According to r2SCAN, Mg<sub>6</sub>SnO<sub>8</sub>(100) (Fm-3m, #225) (Mg<sub>2</sub>SnO<sub>4</sub> termination above O and, on the other side, O termination above Mg<sub>4</sub>O<sub>2</sub>) has a γ<sub>avg</sub> of 1.04 J/m², a filled surface-state level above E<sub>v</sub> of 0.36 eV, a surface LUMO depth below the bulk conduction band minimum of 1.04 eV and a half the trace of the mean surface stress tensor (tensile positive) of 2.7 N/m.
At the r2SCAN+rVV10 level, Zn<sub>2</sub>Sn<sub>2</sub>SbAs<sub>3</sub>(110) (C2, #5) (Zn termination above As and, on the other side, As termination above Zn) shows a γ<sub>avg</sub> of 0.81 J/m² and a half the trace of the mean surface stress tensor (tensile positive) of 1.2 N/m.
At the r2SCAN level, LaMnSi<sub>2</sub>(010) (Cmcm, #63) (Si termination above 2 Mn and, on the other side, La termination above Si) shows a γ<sub>avg</sub> of 1.47 J/m² and a half the trace of the mean surface stress tensor (tensile positive) of 0.1 N/m.
At the r2SCAN+rVV10 level, C<sub>16</sub>H<sub>26</sub>Cu<sub>2</sub>N<sub>4</sub>O<sub>12</sub>(001) (P-1, #2) (H (out of H<sub>2</sub>O) termination above CN and CH<sub>3</sub> and, on the other side, H termination above H, H, C, O, HO (out of H<sub>2</sub>O) and C<sub>2</sub>H) shows a γ<sub>avg</sub> of 0.23 J/m² and a half the trace of the mean surface stress tensor (tensile positive) of 0.2 N/m.
At the r2SCAN+rVV10 level, ZnIn<sub>2</sub>TeSe<sub>3</sub>(001) (P1, #1) (half a layer of In termination above 2 Se and, on the other side, half a layer of In termination above Te) shows a γ<sub>avg</sub> of 0.73 J/m², a surface LUMO depth below the bulk conduction band minimum of 0.33 eV and a half the trace of the mean surface stress tensor (tensile positive) of 0.5 N/m.
According to r2SCAN, ScVPt<sub>2</sub>Sn<sub>2</sub>(011) (Pmn2<sub>1</sub>, #31) (Sn termination above ScPtSn and, on the other side, Sc termination above Pt) has a γ<sub>avg</sub> of 1.56 J/m² and a half the trace of the mean surface stress tensor (tensile positive) of -0.1 N/m.
At the r2SCAN level, Y<sub>6</sub>P<sub>2</sub>Se<sub>3</sub>S(001) (C2/m, #12) (Y termination above Se, Y and P and, on the other side, S termination above Y) shows a γ<sub>avg</sub> of 1.09 J/m² and a half the trace of the mean surface stress tensor (tensile positive) of 0.7 N/m.
According to r2SCAN, NbIr<sub>3</sub>(110) (Pm-3m, #221) (2 Ir termination above NbIr and, on the other side, NbIr termination above 2 Ir) has a γ<sub>avg</sub> of 3.30 J/m² and a half the trace of the mean surface stress tensor (tensile positive) of 2.2 N/m.
At the r2SCAN level, YPd<sub>2</sub>GeSi(101) (I4mm, #107) (Pd termination above Ge and, on the other side, Y termination above Pd) shows a γ<sub>avg</sub> of 1.52 J/m² and a half the trace of the mean surface stress tensor (tensile positive) of 1.0 N/m.
At the r2SCAN level, ScHf<sub>2</sub>NiIr<sub>2</sub>Al<sub>3</sub>(011) (Amm2, #38) (half a layer of Al termination above HfNiAl, Al and Ir and, on the other side, half a layer of Al termination above Ir) shows a γ<sub>avg</sub> of 2.11 J/m² and a half the trace of the mean surface stress tensor (tensile positive) of 1.1 N/m.
At the r2SCAN+rVV10 level, Ge<sub>5</sub>Te<sub>6</sub>(131) (C2/m, #12) (Ge<sub>3</sub>Te<sub>3</sub> (out of Ge<sub>5</sub>Te<sub>6</sub>) termination above Ge<sub>5</sub>Te<sub>6</sub> and, on the other side, Ge<sub>2</sub>Te<sub>3</sub> (out of Ge<sub>5</sub>Te<sub>6</sub>) termination above Ge<sub>5</sub>Te<sub>6</sub>) shows a γ<sub>avg</sub> of 0.36 J/m² and a half the trace of the mean surface stress tensor (tensile positive) of 0.2 N/m.
According to r2SCAN, Zr<sub>2</sub>Cr<sub>3</sub>Mn(20-1) (C2/m, #12) (Zr termination above Cr and, on the other side, Cr<sub>2</sub>Mn termination above Zr) has a γ<sub>avg</sub> of 2.03 J/m² and a half the trace of the mean surface stress tensor (tensile positive) of 0.0 N/m.
According to r2SCAN, the (010) surface of CrNiAs2 (Pnnm) (ending in 2 As over Ni and, on the other side, ending in 2 As over Cr2Ni2, 2 As, 2 As and Cr2Ni) has a γ<sub>avg</sub> of 0.89 J/m² and a half the trace of the mean surface stress tensor (tensile positive) of 0.2 N/m.
At the r2SCAN level, Sr<sub>3</sub>Ca<sub>3</sub>Au<sub>4</sub>(011) (Amm2, #38) (Au termination above Sr and, on the other side, Ca termination above Au and Sr) shows a γ<sub>avg</sub> of 0.57 J/m² and a half the trace of the mean surface stress tensor (tensile positive) of 0.6 N/m.
According to r2SCAN+rVV10, the (101) surface of AgCuHgGeTe4 (I-4) (ending in Ag over Te and, on the other side, ending in Te over Ge) has a γ<sub>avg</sub> of 0.50 J/m² and a half the trace of the mean surface stress tensor (tensile positive) of 0.3 N/m.
According to r2SCAN+U, MoSi<sub>2</sub>O<sub>6</sub>(100) (C2/c, #15) (2 O termination above Si and, on the other side, O termination above Mo) has a γ<sub>avg</sub> of 0.73 J/m², a filled surface-state level above E<sub>v</sub> of 0.14 eV and a half the trace of the mean surface stress tensor (tensile positive) of 3.0 N/m.